First-principles data

With HISS, we obtain for tetragonal CuCd<sub>2</sub>InS<sub>4</sub> (space group I-42m) an average volume per atom of 23 A^3/atom.

With HSE, we obtain for orthorhombic TiHfZr<sub>2</sub> (space group Cmmm) a calculated band gap of 0.0 eV.